Simulation summary

| crystal | case | theory | remark | result |
|---|---|---|---|---|
| monoclinic (P21/c) Hf0.5Zr0.5O2 with Ti on 6.25% of the cation sites | stress-free, one quasi-random Hf15Zr15Ti2O64 cell | HSE06 on r2SCAN+rVV10 geometries | not checked against measurements | computed energy band gap (counting any defect levels) 4.6 eV |
| TaCl5/O-terminated TiN(111), O filling the next N layer, one in three O bearing H | molecularly adsorbed at 1.08 per nm² | rev-vdW-DF2 | an idealized termination; a bond of the surface opens | shortest interfacial Cl-Ti bond, adsorbate Cl to substrate Ti 2.40 Å |